DFT results

Formula; Symmetry; experiment; Method; Result
monoclinic potassium lithium tin selenide (KLiSnSe2); C2/m; -; r²SCAN+rVV10; "in-plane electron effective mass 0.25 m₀; DOS effective mass m_d* of the conduction band 0.32 m₀; N_c at 300 K 4.6e+18 per cm³; spacing of the two lowest CBs 0.67 eV; hole mass 1.4 m₀; intralayer hole effective mass 2.2 m₀"
triclinic AuSCl; P-1; -; r²SCAN+rVV10; "in-plane electron effective mass 0.30 m₀; DOS effective mass m_d* of the conduction band 0.48 m₀; N_c at 300 K 8.4e+18 per cm³; spacing of the two lowest CBs 2.54 eV; hole mass 2.2 m₀; intralayer hole effective mass 1.9 m₀"
monoclinic Mo2MnSe4S2; Cc; -; r²SCAN+rVV10; "in-plane electron effective mass 2.4 m₀; DOS effective mass m_d* of the conduction band 5.1 m₀; N_c at 300 K 2.9e+20 per cm³; energy distance to the next-lowest conduction band with the same spin orientation 0.00 eV; hole mass 0.85 m₀; intralayer hole effective mass 0.89 m₀"
monoclinic HfTl2I4Cl2; C2/m; -; r²SCAN+rVV10; "in-plane electron effective mass 1.0 m₀; DOS effective mass m_d* of the conduction band 1.2 m₀; N_c at 300 K 3.5e+19 per cm³; spacing of the two lowest CBs 0.52 eV; hole mass 0.94 m₀; intralayer hole effective mass 0.85 m₀"
monoclinic gallium aluminum sulfide (GaAlS3); C2/m; -; r²SCAN+rVV10; "in-plane electron effective mass 0.76 m₀; DOS effective mass m_d* of the conduction band 2.6 m₀; N_c at 300 K 1e+20 per cm³; spacing of the two lowest CBs 0.23 eV; hole mass 4.2 m₀; intralayer hole effective mass 3.3 m₀"
CoPtCl6; C2/c; -; r²SCAN+U+rVV10; "in-plane electron effective mass 6.7 m₀; DOS effective mass m_d* of the conduction band 10 m₀; N_c at 300 K 8.2e+20 per cm³; energy distance to the next-lowest conduction band with the same spin orientation 0.00 eV; hole mass 6.0 m₀; intralayer hole effective mass 6.3 m₀"
triclinic ScPSe2S2; P-1; -; r²SCAN+rVV10; "in-plane electron effective mass 0.78 m₀; DOS effective mass m_d* of the conduction band 1.9 m₀; N_c at 300 K 6.6e+19 per cm³; spacing of the two lowest CBs 0.55 eV; hole mass 1.5 m₀; intralayer hole effective mass 1.4 m₀"
monoclinic Ge3S2Cl2; C2/m; -; r²SCAN+rVV10; "in-plane electron effective mass 0.35 m₀; DOS effective mass m_d* of the conduction band 0.33 m₀; N_c at 300 K 4.7e+18 per cm³; spacing of the two lowest CBs 1.09 eV; hole mass 0.80 m₀; intralayer hole effective mass 0.78 m₀"
HfZr2S6; C2/m; -; r²SCAN+rVV10; "in-plane electron effective mass 0.54 m₀; DOS effective mass m_d* of the conduction band 1.8 m₀; N_c at 300 K 6.1e+19 per cm³; spacing of the two lowest CBs 0.19 eV; hole mass 0.81 m₀; intralayer hole effective mass 2.7 m₀"
monoclinic nickel gold fluoride (NiAu2F8); C2; -; r²SCAN+U+rVV10; "in-plane electron effective mass 1.6 m₀; DOS effective mass m_d* of the conduction band 6.3 m₀; N_c at 300 K 3.9e+20 per cm³; energy distance to the next-lowest conduction band with the same spin orientation 0.02 eV; hole mass 9.0 m₀; intralayer hole effective mass 25 m₀"
monoclinic calcium copper bromide (Ca3Cu2Br8); C2/m; -; r²SCAN+rVV10; "in-plane electron effective mass 0.50 m₀; DOS effective mass m_d* of the conduction band 0.55 m₀; N_c at 300 K 1e+19 per cm³; spacing of the two lowest CBs 0.72 eV; hole mass 22 m₀; intralayer hole effective mass 21 m₀"
monoclinic manganese platinum selenide (MnPt2Se6); C2/m; -; r²SCAN+rVV10; "in-plane electron effective mass 0.72 m₀; DOS effective mass m_d* of the conduction band 1.4 m₀; N_c at 300 K 4.3e+19 per cm³; energy distance to the next-lowest conduction band with the same spin orientation 0.02 eV; hole mass 0.93 m₀; intralayer hole effective mass 1.4 m₀"
orthorhombic SmSeCl; Pmmn; -; r²SCAN+rVV10; "in-plane electron effective mass 0.78 m₀; DOS effective mass m_d* of the conduction band 1.5 m₀; N_c at 300 K 4.6e+19 per cm³; spacing of the two lowest CBs 0.00 eV; hole mass 0.46 m₀; intralayer hole effective mass 0.31 m₀"
BiCmI6; C2; -; r²SCAN+rVV10; "in-plane electron effective mass 19 m₀; DOS effective mass m_d* of the conduction band 11 m₀; N_c at 300 K 9.3e+20 per cm³; energy distance to the next-lowest conduction band with the same spin orientation 0.01 eV; separation between E_c↑ and E_c↓ 0.30 eV; hole mass 1.7 m₀"
triclinic C2H2CuN3; P-1; -; r²SCAN+rVV10; "in-plane electron effective mass 1.7 m₀; DOS effective mass m_d* of the conduction band 1.8 m₀; N_c at 300 K 6e+19 per cm³; spacing of the two lowest CBs 0.20 eV; hole mass 3.3 m₀; intralayer hole effective mass 2.2 m₀"
monoclinic copper zirconium selenide (Cu2ZrSe3); P21/m; -; r²SCAN+rVV10; "in-plane electron effective mass 0.53 m₀; DOS effective mass m_d* of the conduction band 1.6 m₀; N_c at 300 K 4.9e+19 per cm³; spacing of the two lowest CBs 0.08 eV; hole mass 0.93 m₀; intralayer hole effective mass 0.63 m₀"
monoclinic potassium lanthanum iodide (KLaI4); P2/m; -; r²SCAN+rVV10; "in-plane electron effective mass 2.3 m₀; DOS effective mass m_d* of the conduction band 2.7 m₀; N_c at 300 K 1.1e+20 per cm³; spacing of the two lowest CBs 0.22 eV; hole mass 1.5 m₀; intralayer hole effective mass 2.9 m₀"
monoclinic C3H5LiO4; P21/c; -; r²SCAN+rVV10; "in-plane electron effective mass 11 m₀; DOS effective mass m_d* of the conduction band 9.3 m₀; N_c at 300 K 7.1e+20 per cm³; spacing of the two lowest CBs 0.00 eV; hole mass 4.4 m₀; intralayer hole effective mass 8.0 m₀"
monoclinic Na2SiO2(OH)2·5H2O; P21; -; r²SCAN+rVV10; "in-plane electron effective mass 0.50 m₀; DOS effective mass m_d* of the conduction band 0.50 m₀; N_c at 300 K 8.9e+18 per cm³; spacing of the two lowest CBs 1.45 eV; hole mass 14 m₀; intralayer hole effective mass 24 m₀"
monoclinic chromium telluride (CrTe3); P21/c; -; r²SCAN+rVV10; "in-plane electron effective mass 0.57 m₀; DOS effective mass m_d* of the conduction band 2.0 m₀; N_c at 300 K 7.3e+19 per cm³; energy distance to the next-lowest conduction band with the same spin orientation 0.00 eV; hole mass 0.98 m₀; intralayer hole effective mass 1.1 m₀"
triclinic C7H7N2NdO8; P-1; -; r²SCAN+rVV10; "in-plane electron effective mass 8.8 m₀; DOS effective mass m_d* of the conduction band 7.4 m₀; N_c at 300 K 5e+20 per cm³; spacing of the two lowest CBs 0.12 eV; hole mass 48 m₀; m*_DOS,h 16 m₀"
triclinic copper phosphide (CuP10); P-1; -; r²SCAN+rVV10; "in-plane electron effective mass 0.60 m₀; DOS effective mass m_d* of the conduction band 1.5 m₀; N_c at 300 K 4.8e+19 per cm³; spacing of the two lowest CBs 0.06 eV; hole mass 1.3 m₀; intralayer hole effective mass 1.2 m₀"
beta-SnS; -; SnS (orthorhombic, Pnma): hole mass 0.95 m_e (density-of-states); r²SCAN+rVV10; "in-plane electron effective mass 0.73 m₀; DOS effective mass m_d* of the conduction band 0.36 m₀; N_c at 300 K 5.5e+18 per cm³; spacing of the two lowest CBs 2.73 eV; hole mass 0.13 m₀; intralayer hole effective mass 0.091 m₀"
orthorhombic francium lithium aluminum arsenide (Fr2LiAlAs2); Ibam; -; r²SCAN+rVV10; "in-plane electron effective mass 0.16 m₀; DOS effective mass m_d* of the conduction band 0.17 m₀; N_c at 300 K 1.8e+18 per cm³; spacing of the two lowest CBs 0.22 eV; hole mass 2.3 m₀; intralayer hole effective mass 1.6 m₀"